Simulation summary

Within rev-vdW-DF2, an ordered monolayer of the alkyne C8H6 (Si-H* + R-C≡CH → Si-CH=CHR*, R = phenyl) on Si(110) with every atop Si site capped by one H atom (surface density 3.19 molecules per nm², 2 in each cell) (remark: this kind of calculation missed its lab check; such tilts were far too large) is found to have an average inclination of the tails to the substrate normal of 37 °. Within rev-vdW-DF2, an ordered monolayer of the carboxylic acid C13H23F3O2 (R-COOH → RCOO* + H*, R = 12,12,12-trifluorododecyl, H* on a surface anion) on pristine (1̄11) facet of monoclinic-phase ZrO₂ (surface density 4.51 molecules per nm², 2 in each cell) (remark: this kind of calculation missed its lab check; such tilts were far too large) is found to have an average inclination of the tails to the substrate normal of 40.5 °.